Simulation summary

Pt5Sn2 in P4/mmm was studied in r2SCAN, where its lattice constant a equals 4.020 Å and its lattice constant c equals 7.604 Å.
A Zn-for-As substitution (Zn_As) in AsLaPd in P63/mmc (1 out of 8) was studied in r2SCAN, where its substitution energy equals 2.55 eV.
A 2D sheet of As2SeTe2 was studied in vdW-DF3-opt2, where its ionization potential equals 5.15 eV.
Within HSE06, the Nb3Ta8 (110) surface in C2/m (13.3-Å-thick slab) is found to have a density of states within about 0.2 eV of the Fermi level of 0.953 states/eV per atom.